Computed values

| Formula | Symmetry | Functional | Result |
|---|---|---|---|
| Na$_{3}$AgNp$_{3}$S$_{8}$ | R$\bar{3}$m, #166 | r2SCAN meta-GGA | electron DOS effective mass 9.2 mₑ; effective density of states at the conduction band edge at 300 K 7.1e+20 per cm³; gap to the next-higher conduction band in the same spin channel 0.00 eV; effective mass of holes 1.2 mₑ; hole DOS mass m$_{dh}$ 2.4 mₑ; N$_{V}$ (300 K) 9.2e+19 per cm³ |
| Ag$_{2}$PbSnF$_{8}$ | P2/m, #10 | r2SCAN meta-GGA | electron DOS effective mass 0.98 mₑ; effective density of states at the conduction band edge at 300 K 2.4e+19 per cm³; E$_{CB2}$ − E$_{CB1}$ 1.56 eV; effective mass of holes 8.1 mₑ; hole DOS mass m$_{dh}$ 11 mₑ; N$_{V}$ (300 K) 9e+20 per cm³ |
| SrFeO3 | C2/m | r2SCAN+U | electron DOS effective mass 16 mₑ; effective density of states at the conduction band edge at 300 K 1.6e+21 per cm³; gap to the next-higher conduction band in the same spin channel 0.02 eV; effective mass of holes 5.1 mₑ; hole DOS mass m$_{dh}$ 7.2 mₑ; N$_{V}$ (300 K) 4.8e+20 per cm³ |
| RbAuH2 | I4/mcm | r2SCAN meta-GGA | electron DOS effective mass 0.40 mₑ; effective density of states at the conduction band edge at 300 K 6.3e+18 per cm³; E$_{CB2}$ − E$_{CB1}$ 2.57 eV; effective mass of holes 0.72 mₑ; hole DOS mass m$_{dh}$ 2.2 mₑ; N$_{V}$ (300 K) 8.4e+19 per cm³ |